First-principles data

| crystal | symmetry | case | method | E_surf [J m⁻²] |
|---|---|---|---|---|
| Ba2ZnTeO6 | Fm-3m | (111) slab | r2SCAN+rVV10 | 1.19 |